Calculations on AgNa2Cl3(001) [Immm] (11.7 Å thin film) with HSE06 hybrid DFT yield a surface energy σ of 0.30 J m⁻².